First-principles data

Within rev-vdW-DF2, Sn-site Bi in Pd5Sn2 [C2/c] (sublattice concentration 1/8) (remark: doubtful: it includes the strain energy of another functional's geometry) is found to have an energy of substitution of 0.6 eV.

Within r2SCAN+rVV10, Ti-site Na in CsCl-type RuTi (sublattice concentration 1/16) (remark: doubtful: it includes the strain energy of another functional's geometry) is found to have an energy of substitution of 3.9 eV.

Cr-site W in BaCrO4 [I4_1/a] (sublattice concentration 1/10) was studied in optB88-vdW (remark: doubtful: it includes the strain energy of another functional's geometry), where its energy of substitution equals -1.2 eV.

Within N12, Pt substituting for Zn in wurtzite ZnO [P63mc] (1 in 18) (remark: doubtful: it includes the strain energy of another functional's geometry) is found to have an energy of substitution of 5.5 eV.

Sb-site Cd (site 1 of 2) in hexagonal GeSb4Te7 [P-3m1] (sublattice concentration 1/16) was studied in mBEEF (remark: doubtful: it includes the strain energy of another functional's geometry), where its energy of substitution equals -0.2 eV.

Within PBEsol, Cu-site Al (site 2 of 2) in CuO6Ta2 [Immm] (sublattice concentration 1/4) is found to have an energy of substitution of -5.1 eV.

Bi substituting for V in V2AlC MAX phase [P63/mmc] (1 in 16) was studied in HSE06, where its energy of substitution equals 6.9 eV.

Within LDA, Sb-site Si in AgCuSb [P4/nmm] (sublattice concentration 1/8) (remark: doubtful: it includes the strain energy of another functional's geometry) is found to have an energy of substitution of 0.3 eV.

Within r2SCAN, Pd-site In in CaPd2Zn2 [P4/mbm] (sublattice concentration 1/12) (remark: doubtful) is found to have an energy of substitution of 1.5 eV.

Within PET-OMat-S (machine-learned potential), Br-site I in AsBr2ClSr3 [P4/mmm] (sublattice concentration 1/8) is found to have an energy of substitution of 0.8 eV.

Within HSE06, Sc-site Al in wolframite-type NbO4Sc (sublattice concentration 1/4) is found to have an energy of substitution of 2.3 eV.

Within PET-OMat-S (machine-learned potential), In-site Al in hexagonal InNi3 (sublattice concentration 1/6) is found to have an energy of substitution of -1.2 eV.